First-principles data

Compound	Symmetry	Case	Method	Remark	Result
amorphous In-Zn mixed oxide with a molar In-to-Zn ratio of 2:1	-	O atom (neighbours Zn at 1.95 Å (which has 4 O), Zn at 1.99 Å (4 O), In at 2.14 Å (5 O), In at 2.52 Å (6 O); 3.9 Å from the defect) at an O vacancy (charge +2; the missing O was bonded to 4 In; nearest metals In at 2.3 Å, In at 2.4 Å, In at 2.5 Å, In at 2.8 Å and Zn at 3.4 Å)	HSE06 ΔSCF on r²SCAN geometries	not checked against measurements; a learned potential made the glass; without the cell's charged background, about 0.2 eV higher per unit of positive charge	O 1s core-level shift (CLS) from the mean O binding energy in the pristine film 0.14 eV
interstitial H near the GeO2/Ge(001) interface	-	7.7 Å into Ge, measured from interface 2, 2 Ge bonds (q = +1), 1 Ge bonds (q = -1)	HSE06	one site in one model; a metastable level; this method missed its lab check	(+1/0) charge transition level above the Ge VBM 0.47 eV; CTL (+1/0) depth below the Ge CBM 0.20 eV; thermodynamic charge-state transition energy (+1/0) measured from the valence band top of amorphous GeO2 3.66 eV; E_CBM(a-GeO2) − ε(+1/0) 1.52 eV
aqueous H2O2 oxidation of Ge–H in GeH3-H with F⁻ present	-	+3 explicit H2O, [preassociated etchant] = 1 M, one-step oxidation	LC-ωPBE-D3(BJ)/SMD//B3LYP-D4	this method missed its lab check; the change with temperature is unreliable; ωB97M-V's barriers for Ge and SiGe are far above those from measured etch rates	log10 k (Eyring, per bond, k in s⁻¹, 80 °C, 1 M preassociated etchant) -15.7
Ga on Al's site near the interface of Al2O3 on GaN(0001)	-	3.1 Å into the amorphous Al2O3 from interface 2, the N face, (000-1), of GaN against Al2O3, at a site bonded to 4 O, Fermi level at the VBM of GaN, against α-Ga and fcc Al	r²SCAN	one site in one model; not checked against measurements	E_form(q = 0) 3.24 eV
the reaction H2O* → OH* + H* on Ru(0001) precovered with 6.9 Cl per nm²	-	1.02 nm² cell	harmonic transition-state theory on r²SCAN+rVV10//rev-vdW-DF2	the same calculation in rev-vdW-DF2 missed its lab check on clean surfaces' barriers	decadic logarithm of the forward rate coefficient in s⁻¹ at 200 °C 0.5; decadic logarithm of the forward rate coefficient in s⁻¹ at 300 °C 2.8; decadic logarithm of the forward rate coefficient in s⁻¹ at 400 °C 4.4; log10 of the backward rate constant in site⁻¹ s⁻¹ at 300 °C and unit coverages 7.4; decadic logarithm of the reactive sticking coefficient at 300 °C in the absence of blocking by the layer -6.7
nickel monosilicide	Pnma	titanium atoms randomly occupying nickel lattice sites, 6% of Ni sites, equivalent to 3.1 per 100 total lattice sites	r²SCAN on PBEsol geometries	-	approximate Ni share of the projected DOS at the Fermi level 69 %; approximate Si share of the projected DOS at the Fermi level 17 %; approximate Ti share of the projected DOS at the Fermi level 14 %
bilayer of MoSiGeN4 (N-Si-N-Mo-N-Ge-N from the bottom) on MoSi2N4 in AbBcBbA CbBaBbC stacking	-	stacking listed bottom to top, anions in uppercase, layers strained to a common in-plane lattice constant	rev-vdW-DF2 with spin-orbit coupling	not checked against measurements	Γ-point valence band edge referenced to the upper vacuum level -6.035 eV; layer-resolved VBM weight (layer 1, numbered bottom to top) 46 %; layer-resolved VBM weight (layer 2, numbered bottom to top) 54 %; conduction band edge at K with respect to the vacuum level above the slab -4.519 eV; share of the CBM partial charge density in layer 1 from the bottom 0.00 %; share of the CBM partial charge density in layer 2 from the bottom 100 %
MoSi2N4/MoSi2N4 bilayer at 0° twist in AbBcBbA BcCaCcB registry	-	under -4% biaxial strain, stacking listed bottom to top, anions in uppercase	rev-vdW-DF2	not checked against measurements	interlayer separation measured between the facing planes of atoms 2.990 angstrom; electrostatic potential difference (vacuum above minus vacuum below) 85.2 mV; interlayer shear frequency ω_S in the rigid-layer model 15.4 cm-1; LB mode frequency (rigid-layer approximation) 32.3 cm-1; change in average atomic-site electrostatic potential from the bottom layer to the top layer 82.8 mV
germanium	-	nearest-neighbor S(Ge)–F(i) pair, at the measured lattice, charge +1, C3v symmetry, atom: the defect's F, with 1 Ge as neighbours	r²SCAN	the cell may be too small	on-site force constant along the stiffest axis (all other atoms fixed) 13.3 eV/Å²; on-site force constant along the intermediate principal axis (all other atoms fixed) 3.98 eV/Å²; self-force constant along the softest principal axis with the rest of the lattice frozen 3.92 eV/Å²
(-111)-oriented monoclinic HfO2 after surface hydroxylation (2.3 × 10¹⁴ terminal and 2.3 × 10¹⁴ bridging OH groups/cm²)	-	W atom (in C12H30N4W; bonded to 4 N, and to 2 O of the surface) of reacted W(NtBu)2(NMe2)2 (turned into C12H31N4OW (with OH from the slab, on Hf and O)), coverage 0.57 × 10¹⁴ cm⁻²	PBEsol ΔSCF on r²SCAN+rVV10 geometries	not checked against measurements; other products may be lower; less sure for a transition metal in a compound	core-level W 4f7/2 binding-energy shift (relative to W bonded to 4 N in gaseous W(NtBu)2(NMe2)2) 0.34 eV
bare tetragonal SrTiO3(001), TiO2-ended	-	ordered monolayer of the phosphonic acid C10H6F17O3P (R-PO(OH)2 → RPO3H* + H*, R = 1H,1H,2H,2H-perfluorodecyl, H* on a surface anion), packing density 1.65 molecules/nm², 1 per supercell	optB88-vdW on rev-vdW-DF2 geometries	not checked against measurements	reaction energy per molecule relative to the uncoated surface and gas-phase molecules (negative = favorable) -4.32 eV
reaction AlH(iPr-amd)* → AlH* + iPr-amd* on Al-terminated Ni2Al3(10-11)	-	iPr-amd: N,N'-diisopropylacetamidinate	RPBE//rev-vdW-DF2	this method puts whole depositions too far uphill	ΔE_rxn (species adsorbed separately) -0.63 eV
tantalum mononitride	P-6m2	In(i)	optB86b-vdW on r²SCAN geometries	not checked against measurements; it pushes an atom of N off its site	In defect formation energy (reference: elemental bulk In) 15.07 eV
free-standing (-111) slab of monoclinic (P21/c) ZrO2 with 6 cation layers	-	with 2 H2O taken up on each face, doped with 2 N for O and 1 O vacancy per 44 Å² cell, dopants in the second cation layer	r²SCAN+rVV10	not checked against measurements	layer-resolved mean bond-vector change on doping, cation layer 1 from the dopant side 0.16 angstrom; layer-resolved mean bond-vector change on doping, cation layer 2 from the dopant side 0.43 angstrom; layer-resolved mean bond-vector change on doping, cation layer 3 from the dopant side 0.04 angstrom; layer-resolved mean bond-vector change on doping, cation layer 4 from the dopant side 0.02 angstrom; layer-resolved mean bond-vector change on doping, cation layer 5 from the dopant side 0.01 angstrom; layer-resolved mean bond-vector change on doping, cation layer 6 from the dopant side 0.01 angstrom
wurtzite GaN	P63mc	B on Ga's site next to Fe on Ga's site, charge 0, spin 5/2, about C1 symmetry, nucleus: Ga with 4 N at 1.94 to 1.95 Å, 3.22 Å from the atom with the most spin	PBEsol on HSE06 geometries	the sign means little, as η is near 1	⁶⁹Ga quadrupole coupling constant -1.96 MHz
α-aluminum oxide	R-3c	nearest-neighbor La(Al)–Y(Al) pair, charge +1, spin 1/2, about C1 symmetry, nucleus: O with 4 Al at 1.86 to 1.98 Å, 2.61 Å from the atom with the most spin	HSE06	-	smallest-magnitude principal value of the ¹⁷O hyperfine tensor 1.11 MHz; ¹⁷O principal hyperfine coupling constant (middle by magnitude) 1.15 MHz; largest-magnitude principal value of the ¹⁷O hyperfine tensor -9.74 MHz; core contribution to the ¹⁷O Fermi contact term 2.80 MHz